{"compound": "Sc2NiSb", "space_group": "Amm2, No. 38", "system": "with the lattice vectors of Sc2NiAs", "method": "PBEsol+DMFT", "max. long-lived d moment (PM state) [μB]": 0.052, "largest instantaneous d-shell magnetic moment [μB]": 1.005, "mass enhancement factor": 1.063}
{"compound": "MoGeO2", "space_group": "R-3m", "system": "-3% uniaxial strain along [11-20], other dimensions held", "method": "PBEsol+DMFT", "max. long-lived d moment (PM state) [μB]": 0.118, "largest instantaneous d-shell magnetic moment [μB]": 1.623, "mass enhancement factor": 1.109}
{"compound": "Y3CoAl3Si2", "space_group": "P-62m, No. 189", "method": "PBEsol+DMFT", "max. long-lived d moment (PM state) [μB]": 0.098, "largest instantaneous d-shell magnetic moment [μB]": 1.413, "mass enhancement factor": 1.099}
{"compound": "W2Mo2S7Se", "space_group": "P3m1, No. 156", "method": "PBEsol+DMFT", "max. long-lived d moment (PM state) [μB]": 0.063, "largest instantaneous d-shell magnetic moment [μB]": 1.735}
{"compound": "LaRu2SiAs", "space_group": "I4mm, No. 107", "system": "-1% isotropic strain within the (001) plane", "method": "PBEsol+DMFT", "max. long-lived d moment (PM state) [μB]": 0.045, "largest instantaneous d-shell magnetic moment [μB]": 1.446, "mass enhancement factor": 1.078}
{"compound": "Cs2CuPbF6", "space_group": "Fm-3m, No. 225", "method": "PBEsol+DMFT", "max. long-lived d moment (PM state) [μB]": 0.961, "largest instantaneous d-shell magnetic moment [μB]": 0.982}
{"compound": "Ta2WMo", "space_group": "P4mm", "method": "PBEsol+DMFT", "max. long-lived d moment (PM state) [μB]": 0.066, "largest instantaneous d-shell magnetic moment [μB]": 1.720, "mass enhancement factor": 1.018}
{"compound": "full-Heusler TiCo2Ga", "system": "+4.5% isotropic strain within the (001) plane", "method": "PBEsol+DMFT", "max. long-lived d moment (PM state) [μB]": 0.377, "largest instantaneous d-shell magnetic moment [μB]": 1.581, "mass enhancement factor": 1.792}